First-principles data

c-Si, substitutional Cr impurity (CrSi), charge 0, spin 1, about Td symmetry, nucleus: Cr with 4 Si at 2.44 to 2.45 Å, part of the defect and with the most spin / DD-PBE0 on HSE06 geometries (remark: not checked against measurements; may be spin-contaminated) / ⁵³Cr quadrupolar coupling constant C<sub>Q</sub> 0.00 MHz